DFT results

| compound | space group | system | functional | remark | formation energy [eV atom⁻¹] | measured |
|---|---|---|---|---|---|---|
| BiAlPAs | P3m1 | - | r²SCAN | - | -0.17 | - |
| InGaNSb | #160 | - | PBE | - | 0.14 | - |
| W3Nb2 intermetallic | #139 | - | PET-OMAD-S (machine-learned potential) | - | -0.02 | - |
| LiCH3Se3 | #33 | - | r2SCAN+D4 | - | -0.07 | - |
| TaNbS2Se2 | P-6m2 | - | LDA | doubtful: it includes the strain energy of another functional's geometry | -1.02 | - |
| ordered Ga0.5Al0.5N | #8 | ordered Cm structure with 50% unlike-atom pairs | PBEsol+D3(BJ) | doubtful: it includes the strain energy of another functional's geometry | -1.04 | - |
| magnesium sulfide | #216 | - | PBEsol | - | -1.42 | MgS (Fm-3m): formation enthalpy -346 kJ/mol (298.15 K) |
| TaNb3WC5 (tantalum niobium tungsten carbide) | #160 | - | PET-MAD-S 1.6 (machine-learned potential) | - | -0.53 | - |
| Sc2FeAlO6 | C2/m | - | WC | doubtful: it includes the strain energy of another functional's geometry | -2.69 | - |
| HfMoSi4 (hafnium molybdenum silicide) | #67 | - | LAK | doubtful: it includes the strain energy of another functional's geometry | -0.23 | - |
| Mn2InB2 | Cmmm | - | PBEsol | - | -0.24 | - |
| rutile TiO2 | P42/mnm | - | r²SCAN | doubtful: it includes the strain energy of another functional's geometry | -3.36 | formation enthalpy -944 kJ/mol (rutile, 298 K) |
| NiPd5Ge2Si | #6 | - | PBEsol | doubtful: it includes the strain energy of another functional's geometry | -0.54 | - |
| TiSnSe4 | - | sheet | r²SCAN | doubtful: it includes the strain energy of another functional's geometry | -0.78 | - |
| AgFeMnO4 (silver iron manganese oxide) | #74 | - | WC | not the ground state; doubtful: it includes the strain energy of another functional's geometry | -1.07 | - |
| Nb2CrN3 (niobium chromium nitride) | #187 | - | PBEsol | - | -1.06 | - |